r2SCAN run on intermetallic Nb2Ni3Ga in P63/mmc, (20-21) surface plane finished: specific surface energy = 2.39 J m⁻²